Computed values

Crystal & Space group & Case & Theory & Remark & Result \\
\hline
Al$_2$Sc & #227 & - & r2SCAN & not checked against measurements & bulk ballistic conductance per area at 300 K (along [011]) 0.544 ×10¹⁵ S/m² \\
In-Ga-Zn oxide (amorphous, 3:2:1 metal atomic ratio) & - & O atom (bonded to 3 In and 1 Ga; to 2 In and 1 Ga without the defect; 3.89 Å from the defect) at an O vacancy (charge +2; the missing O was bonded to 1 In and 2 Ga; nearest metals Ga at 1.9 Å, Ga at 2.1 Å, In at 2.1 Å, In at 3.3 Å and Ga at 3.5 Å) & HSE06 on r2SCAN geometries & such values missed their lab check; a learned potential made the glass; includes a lasting rearrangement of the glass & quadrupole coupling C_Q of ¹⁷O 4.51 MHz \\
amorphous In-Zn oxide (In:Zn = 2:1) & - & In atom (bonded to 5 O; 3.99 Å from the defect) at an O vacancy with one H 3.8 Å away (charge -1; as H on metal; the missing O was bonded to 3 In and 1 Zn; the metals nearest to the vacant site are Zn at 1.8 Å, In at 1.8 Å, In at 2.2 Å, Zn at 2.9 Å and In at 3.2 Å) & r2SCAN & such values missed their lab check, which had only other elements; a learned potential made the glass; it may ionize in a larger cell; metals trap two of the electrons, and in HSE06 such forms are almost never as stable as charge +1 & quadrupole coupling C_Q of ¹¹⁵In -148 MHz; field-gradient asymmetry η 0.16 \\
shorted MIM capacitor with a wurtzite Al$_{0.67}$Sc$_{0.33}$N(0001) dielectric and Al(111) electrodes & - & 8 cation planes thick, ordered alloy with zigzag chains of the rarer cation, fcc Al strained to fit the film, abrupt single-domain model, polarized from bottom to top, with one N vacancy in the outermost layer at the top interface, one per 55 Å², neutral cell & r2SCAN+rVV10 & not checked against measurements; an electrode reconstructed & distance from the emptied site to the nearest Sc (after relaxation) 2.15 Å; distance from the emptied site to the nearest Al (after relaxation) 1.93 Å \\
Al(C2H5)2(dmap) adsorbed on Al/Cu-terminated θ-CuAl2(101) & - & dmap: 1-dimethylamino-2-propoxide & rev-vdW-DF2 & this method missed its lab check on binding energies & harmonic free energy of adsorption at 10 Pa (200 °C) -0.16 eV; harmonic free energy of adsorption at 10 Pa (300 °C) 0.13 eV; harmonic free energy of adsorption at 10 Pa (400 °C) 0.42 eV \\
a Si dangling bond (backed by two C and one N) with added NH2 near the interface of nitrided SiO2 on 4H-SiC(11-20) & - & 0.7 Å into the 4H-SiC from interface 2 & r2SCAN & one site in one model; the site was built around H, so may be tight; a lower structure may be missing; its depth differs with its charge; not checked against measurements & binding energy (positive if bound) relative to a free NH2 radical (charge 0 before and after) 4.28 eV; binding energy (positive if bound) relative to a free NH2 radical (Fermi level at the VBM of 4H-SiC) 3.35 eV; binding energy (positive if bound) relative to a free NH2 radical (Fermi level at mid-gap of 4H-SiC) 4.28 eV; binding energy (positive if bound) relative to a free NH2 radical (Fermi level at the CBM of 4H-SiC) 4.05 eV \\
cluster of 2 Mg atoms on the bare TaC(100) surface & - & lowest-energy isomer identified, without surface reaction & RPBE & the same calculation in r2SCAN+rVV10 missed its lab check & binding energy per atom against isolated adatoms (positive if bound) 0.32 eV; energy to detach one atom as an isolated adatom 0.63 eV; energy per atom relative to the bulk metal 0.36 eV; binding energy per atom against free atoms (positive if bound) 0.98 eV \\
gaseous ZnH(SiMe3) & - & name: hydrido(trimethylsilyl)zinc & binary-encounter-Bethe (BEB) theory on Hartree-Fock orbitals with an ωB97M-V threshold & this method missed its lab check & peak total electron-impact ionization cross section 15.7 Å² \\
*CHCHCHCHCHCH + *O → *CHCHCHCHCCH + *OH on W(110) & - & - & harmonic transition-state theory on r2SCAN+rVV10//rev-vdW-DF2 & the same calculation in rev-vdW-DF2 missed its lab check on barriers & log10 of the forward rate constant in s⁻¹ (200 °C, per site at unit coverages) -3.4; log10 of the forward rate constant in s⁻¹ (300 °C, per site at unit coverages) -0.5; log10 of the forward rate constant in s⁻¹ (400 °C, per site at unit coverages) 1.5; log10 of the backward rate constant in s⁻¹ (300 °C, per site at unit coverages) 2.3 \\
P-doped γ-InSe (space group R3m), 3.12% P on the Se sublattice, 5.3×10²⁰ cm⁻³ & - & bulk van der Waals crystal, ordered neutral dopants on the site next to 3 In in the layer's lower half along z, lattice fixed at undoped-host r2SCAN+rVV10 values, 3m site, without spin-orbit coupling & r2SCAN on r2SCAN+rVV10 geometries & not checked against measurements; another form is close in energy, and other methods may prefer it & band velocity relative to the undoped band's (corrected for the array's band folding, at the Fermi surface) 0.99; spectral weight kept by the unfolded band (at the Fermi surface) 73 %; share of the band on P (at the Fermi surface) 14 %; share of the band on the replaced atom before doping (at the Fermi surface) 2.2 % \\
reaction Si(CH$_3$)(NH$_2$)$_2$(NHSiH$_3$) + H$_2$O$_2$ → Si(CH$_3$)(NH$_2$)$_2$(OOH) + SiH$_3$(NH$_2$) in aqueous solution & - & undissociated solutes at 1 mol L⁻¹ in pure water, no explicit solvent molecules & ωB97M-V/C-PCM//B3LYP-D4 & checked against only a few measurements & Gibbs energy of reaction at 25 °C -31.0 kJ/mol \\
monoclinic P21/c Hf$_{0.5}$Zr$_{0.5}$O$_2$ with 3.12% cation-site Zn doping and 1.56% of O sites vacant for charge compensation & - & coherent with the (111) plane of the polar phase at -2% biaxial strain, in its own most stable orientation, one SQS supercell (Zr$_{16}$Hf$_{15}$ZnO$_{63}$) & r2SCAN+rVV10 & not checked against measurements; the monoclinic phase is strongly distorted & energy relative to the polar Pca21 film 10.5 meV per formula unit \\